{"formula": "Sc2MnCuC", "sg": "P4/mmm", "xc": "r²SCAN", "carbon electric field gradient (V_zz) [×10²¹ V/m²]": -0.72, "η of the EFG at C": 0.00}